DFT results

reaction Ru(dmbd)* + O* → Ru(CH3C(CH2)C(CH2)CH2)* + OH* on Ru(10-15), dmbd: 2,3-dimethylbutadiene; optB88-vdW//rev-vdW-DF2 (remark: this method puts whole depositions too far uphill); reaction energy for separately adsorbed reactants and products: -0.19 eV
α-cristobalite SiO₂(101) with 4.9 Q3 silanols (single Si-OH) per nm², reaction O-Zr(C5H5)(NMe2)2* → O-Zr(C5H5)(NMeCH2)* + HNMe2 (hydrogen transfer between ligands; following O-H* + ZrCp(NMe2)3 → O-Zr(C5H5)(NMe2)2* + HNMe2; the grafted Zr is bonded to one O of the surface), A = 1.63 nm² per surface cell; RPBE//r2SCAN+rVV10 (remark: not checked against measurements); reaction energy to the adsorbed products, before desorption: 0.71 eV
surface reaction CHNH₂_ads → CHNH_ads + H_ads on single-crystal Mo(111); RPBE//rev-vdW-DF2 (remark: not checked against measurements); reaction energy for separately adsorbed reactants and products: -0.40 eV